Crystal & Symmetry & Case & Functional & Remark & top zone-centre optical mode [cm^-1] \\
\hline
digallium pentatelluride & I4/m & biaxially strained by +2.4% in the (001) plane & DFT (PBEsol) & without LO-TO splitting & 231 \\
tin lead silicide (Sn₂Pb₃Si₃) & Cmm2 & biaxially strained by +1% in the (001) plane & DFT (PBEsol) & without LO-TO splitting & 363 \\
In₄BSb₅ & R3m & - & DFT (PBEsol) & without LO-TO splitting & 520 \\
NbP2 & C2/m & - & r2SCAN meta-GGA & without LO-TO splitting & 439 \\
LuAlO3 & R3c & - & DFT (PBEsol) & without LO-TO splitting & 738 \\
silver tungsten selenide (Ag₂WSe₄) & I4̄2m & - & BEEF-vdW & doubtful: it relaxed to a cell whose proportions differ from the given one's by over 8%; without LO-TO splitting & 276 \\
titanium tantalum germanide (TiTaGe) & I4/mmm & - & HSE12s & without LO-TO splitting & 286 \\
barium aluminum oxide & P6₃22 & uniaxially strained by -1.5% along [11̄00] & rigid-ion Morse (force field) & without LO-TO splitting & 909 \\